monoclinic MnAsO4 [P21/c] / the RPA on the spins' coupling (on r2SCAN+U's orbitals) (remark: too small to rank the orders) / lead of parallel spins by the RPA -2 meV per magnetic atom
trigonal Mn3Si2Se6 [P-31c] / the RPA on the spins' coupling (on r2SCAN+U's orbitals) / lead of parallel spins by the RPA -31 meV per magnetic atom